Y3GeTe2 (C2/m), Lu incorporated on the Y sublattice (site 2 of 2), 1 in every 18 substituted by DFT (r2SCAN) -> a-axis length 7.428 angstrom, lattice parameter b 12.85 angstrom, c lattice constant 7.506 angstrom, doped-site bond distance d_avg, averaged over the 6 nearest neighbours 3.026 angstrom, relative change in mean atomic volume -0.320 %